Calculations on LaMnAs2 (space group I4/mmm) with r2SCAN + SOC yield an orbital magnetic moment of manganese with spins along c of 0.031 Bohr magnetons and a manganese orbital moment m_orb for S ∥ a of 0.023 Bohr magnetons.
With r2SCAN + SOC, we obtain for saltonseaite (K3NaMnCl6) an orbital magnetic moment of manganese with spins along c of 0.005 Bohr magnetons and a manganese orbital moment m_orb for S ∥ a of 0.005 Bohr magnetons.
With r2SCAN + SOC, we obtain for Fe10Al6B (space group P-31m) an orbital magnetic moment of aluminum with spins along c of -0.003 Bohr magnetons, an orbital magnetic moment of boron with spins along c of -0.002 Bohr magnetons, an orbital magnetic moment of aluminum with spins along [1 −1 0] of -0.002 Bohr magnetons and an orbital magnetic moment of boron with spins along [1 −1 0] of -0.002 Bohr magnetons.
With r2SCAN + SOC, we obtain for V2CoNi6 (space group Fmmm) an orbital moment μL of Co for b-axis magnetisation of 0.048 Bohr magnetons and a cobalt orbital moment m_orb for S ∥ a of 0.046 Bohr magnetons.
Calculations on TaMnSi (space group Pnma) with r2SCAN + SOC yield an orbital moment μL of Ta for b-axis magnetisation of -0.023 Bohr magnetons, an orbital moment μL of Mn for b-axis magnetisation of 0.074 Bohr magnetons, an orbital moment μL of Si for b-axis magnetisation of -0.003 Bohr magnetons, an orbital magnetic moment of tantalum with spins along c of -0.019 Bohr magnetons, an orbital magnetic moment of manganese with spins along c of 0.062 Bohr magnetons and an orbital magnetic moment of silicon with spins along c of -0.002 Bohr magnetons.
Calculations on V5CrRu6 (space group Cmmm) with r2SCAN + SOC yield an orbital moment μL of Cr for b-axis magnetisation of 0.007 Bohr magnetons and an orbital magnetic moment of chromium with spins along c of 0.002 Bohr magnetons.
With r2SCAN + SOC, we obtain for Na3MnCr3Se8 (space group R-3m) an orbital magnetic moment of manganese with spins along c of 0.028 Bohr magnetons, an orbital magnetic moment of chromium with spins along c of 0.003 Bohr magnetons, a manganese orbital moment m_orb for S ∥ a of 0.026 Bohr magnetons and a chromium orbital moment m_orb for S ∥ a of -0.002 Bohr magnetons.
With r2SCAN + SOC, we obtain for Co3RhPt12 (space group P4/mmm) an orbital magnetic moment of rhodium with spins along c of 0.028 Bohr magnetons and an orbital magnetic moment of rhodium with spins along [110] of 0.032 Bohr magnetons.